With r2SCAN+rVV10, we obtain for the etch step (*Si)SiF3 + HF(g) + HF(g) → *SiH + HF(g) + SiF4(g) (HF breaking the last Si-Si back bond, with a second HF as the proton's relay; once the site has reacted with 2 HF) on Si(100)(2×1)-H, one H atop each dimer atom (1.18 nm² cell) (remark: not checked against measurements) a combined adsorption energy of the two reactant molecules before reaction (negative = exothermic) of -0.73 eV, a reaction energy at infinite separation of both reactants and products of -1.50 eV, a reaction energy with products still adsorbed, relative to the separated reactants of -2.04 eV and a ΔE$_{des}$ for both gaseous products of 0.54 eV. Calculations on the etch step (*O)3SiF + HF(g) + H2O(g) → (*O)2SiF2 + *OH + H2O(g) (HF breaking the Si-O back bond, with H2O as the proton's relay) on α-quartz SiO2(10-10) with 7.6 vicinal silanols per nm² (1.31 nm² cell) with ωB97M-V//r2SCAN+rVV10 with a CCSD(T) cluster correction (remark: not checked against measurements; the reference surface relaxed to a lower form) yield a combined adsorption energy of the two reactant molecules before reaction (negative = exothermic) of -1.22 eV, a reaction energy at infinite separation of both reactants and products of 0.15 eV and a reaction energy with products still adsorbed, relative to the separated reactants of -0.30 eV.